Calculated properties

[PBE0@PBE] ordered Cd₀.₅Zn₀.₅S(112̄0) (space group P3m1), 3.9 Å thick film: IP = 7.40 eV
[LDA] SnGe₄STe₄(010) (space group Cm), 6.3 Å thick film: IP = 5.16 eV